compound & case & functional & remark & result \\
\hline
B interstitial close to the Si(001)/Si4O5N2 interface & 0.5 Å into the amorphous Si4O5N2 from interface 2, bonded to 1 O + 2 Si at charge +1, bonded to 1 N + 1 O + 1 Si at charge -1 & DFT-r2SCAN & one site in one model; a metastable level in HSE06; includes a wider rearrangement of the stack; the same calculation in HSE06 missed its lab check & (0/-1) charge transition level above the Si VBM 0.72 eV \\
silicon vacancy close to the Si(001)/HfSiO4 interface & Si region, 1.8 Å from its upper (001) boundary with HfSiO4 (interface no. 1), 4 Si in the site's first coordination shell & HISS & one site in one model; the defect moves or rebonds away from this site; includes a wider rearrangement of the stack; not converged with the cell's size; the same calculation in HSE06 missed its lab check & (0/-2) charge transition level above the Si VBM 1.20 eV \\
V_Si + 2 H near the HfO2/Si(001) interface & 3.1 Å below the upper HfO2/Si(001) interface (interface 1), in the Si & DFT-r2SCAN & one site in one model; one charge is only metastable; the same calculation in HSE06 missed its lab check & (+1/0) charge transition level above the Si VBM -0.29 eV; (0/-1) charge transition level above the Si VBM 0.86 eV; (-1/-2) charge transition level above the Si VBM 1.24 eV \\
substitutional P_Si near the interface of SiO2 with an Si(001) substrate & 2.7 angstroms inside the silicon from interface 1 & TASK & one site in one model; one charge is only metastable; includes a wider rearrangement of the stack; the same calculation in HSE06 missed its lab check & (0/-1) charge transition level above the Si VBM 1.12 eV \\
an N vacancy with added F near the interface of Si3N4 on Si(001) & 3.7 Å into the amorphous Si3N4 from interface 1 & DFT-r2SCAN & one site in one model; a metastable level in HSE06; the same calculation in HSE06 missed its lab check & (+2/+1) charge transition level above the Si VBM 0.60 eV \\